DFT (LDA) run on 4H-NbSe₂ [P6̄m2], ultrathin sheet, 1 layer finished: density of states within about 0.2 eV of the Fermi level = 0.891 states/eV per atom
DFT-PBE run on intermetallic Nb₂WMo₂ [R3̄m] finished: density of states within about 0.2 eV of the Fermi level = 0.525 states/eV per atom
DFT-PBE run on In, (001)-oriented film, about 13 Å thick, with W for the outermost In (remark: doubtful) finished: density of states within about 0.2 eV of the Fermi level = 0.872 states/eV per atom
RPBE run on CNNb₂ [C2/m], (100) facet, 6.7 Å film finished: density of states within about 0.2 eV of the Fermi level = 0.452 states/eV per atom
DFT-PBE run on intermetallic RhCo [R3̄m], (101̄0) facet, 4.6 Å film finished: density of states within about 0.2 eV of the Fermi level = 1.502 states/eV per atom, spin polarisation near the Fermi level = -27.61 %, largest spin moment on one atom = 2.033 μB
DFT-PBE run on Ta3Nb2 [C2/m], (001) surface, 10.3 Å film finished: density of states within about 0.2 eV of the Fermi level = 1.220 states/eV per atom
DFT-r2SCAN run on GeSiTi [C2/m], (100) facet, 20.6 Å film finished: density of states within about 0.2 eV of the Fermi level = 0.300 states/eV per atom
DFT (LDA) run on lanthanum oxide (LaO) [Fm3̄m], (110) facet, 10.8 Å film finished: density of states within about 0.2 eV of the Fermi level = 0.593 states/eV per atom
DFT-PBEsol run on intermetallic PtAl [P4/mmm], (110) facet, 9.0 Å film finished: density of states within about 0.2 eV of the Fermi level = 0.313 states/eV per atom
DFT-PBEsol run on CMo₂NTi₂ [Imm2], (100) facet, 4.2 Å film finished: density of states within about 0.2 eV of the Fermi level = 0.932 states/eV per atom
DFT-PBE run on TiTaSi4 [F222] finished: density of states within about 0.2 eV of the Fermi level = 0.247 states/eV per atom
r2SCAN+D3(BJ) run on S [Pm3̄m] finished: density of states within about 0.2 eV of the Fermi level = 0.423 states/eV per atom, mean Fermi velocity = 15.58 10⁵ m/s
DFT-PBE run on ordered TiGa₀.₅Al₀.₅ [Pmmm] finished: density of states within about 0.2 eV of the Fermi level = 0.806 states/eV per atom
DFT-PBE run on C54 Ge₂Ti, (001) facet, 4.4 Å film finished: density of states within about 0.2 eV of the Fermi level = 0.623 states/eV per atom
DFT-PBE run on intermetallic LiAl, (110)-oriented film, about 11 Å thick, with Ag for the outermost Li (remark: doubtful) finished: density of states within about 0.2 eV of the Fermi level = 0.227 states/eV per atom
revPBE run on intermetallic Mg₅In [P6̄2m], (101̄0) facet, 9.6 Å film (remark: doubtful) finished: density of states within about 0.2 eV of the Fermi level = 0.490 states/eV per atom
DFT-PBEsol run on tungsten phosphide (WP₂) [Cmc2₁], (010) facet, 22.3 Å film finished: density of states within about 0.2 eV of the Fermi level = 0.288 states/eV per atom
DFT-PBE run on chromium niobium selenide (CrNbSe₄) [P2/m] finished: density of states within about 0.2 eV of the Fermi level = 0.390 states/eV per atom, spin polarisation near the Fermi level = 12.91 %, largest spin moment on one atom = 2.963 μB
LDA (VWN) run on iridium platinum silicide (IrPtSi₂) [P2₁/m] finished: density of states within about 0.2 eV of the Fermi level = 0.137 states/eV per atom
DFT-PBE run on tantalum niobium carbide (TaNb₂C₃) [P3̄m1] finished: density of states within about 0.2 eV of the Fermi level = 0.342 states/eV per atom
DFT-PBE run on Nb [Im-3m], (001) surface, 11.6 Å film finished: density of states within about 0.2 eV of the Fermi level = 1.321 states/eV per atom
DFT-PBE run on ordered SnSi₁.₅Ge₁.₅C [Cm] finished: density of states within about 0.2 eV of the Fermi level = 0.097 states/eV per atom
DFT-PBEsol run on Ru, (10-10) film, about 9 Å thick finished: density of states within about 0.2 eV of the Fermi level = 1.237 states/eV per atom
DFT-PBEsol run on niobium germanide (NbGe₂) [I4/mmm] finished: density of states within about 0.2 eV of the Fermi level = 0.303 states/eV per atom, mean Fermi velocity = 7.057 10⁵ m/s
DFT-PBE run on CaPd2P2 [I4/mmm] finished: density of states within about 0.2 eV of the Fermi level = 0.351 states/eV per atom
DFT-PBE run on GeSiW, (001)-oriented film, about 12 Å thick ({110} on the underlying tetragonal axes), with Pt for the outermost Ge finished: density of states within about 0.2 eV of the Fermi level = 0.571 states/eV per atom
DFT-PBE run on yttrium boride (YB₆) [Pm3̄m], (111) facet, 7.1 Å film (remark: doubtful) finished: density of states within about 0.2 eV of the Fermi level = 0.098 states/eV per atom
DFT-PBE run on Zr [Fm3̄m], (111) facet, 12.9 Å film finished: density of states within about 0.2 eV of the Fermi level = 1.494 states/eV per atom
DFT-r2SCAN run on intermetallic CoIr₂ [C2/c], (001) facet, 4.3 Å film finished: density of states within about 0.2 eV of the Fermi level = 1.288 states/eV per atom, spin polarisation near the Fermi level = -4.79 %
DFT-PBEsol run on PdNiSi2 [P21] finished: density of states within about 0.2 eV of the Fermi level = 0.297 states/eV per atom
DFT-PBEsol run on TaW, (100) film, about 8 Å thick, with V for the outermost Ta finished: density of states within about 0.2 eV of the Fermi level = 1.196 states/eV per atom, spin polarisation near the Fermi level = 23.00 %, largest spin moment on one atom = 1.163 μB
DFT-PBEsol run on niobium molybdenum boride (NbMoB₄) [P6/mmm] finished: density of states within about 0.2 eV of the Fermi level = 0.399 states/eV per atom, shear modulus (Hill average) = 193.5 GPa, Young's modulus (Hill average) = 481.1 GPa, elastic constant C11 = 610.4 GPa, elastic constant C12 = 144.1 GPa, elastic constant C13 = 213.2 GPa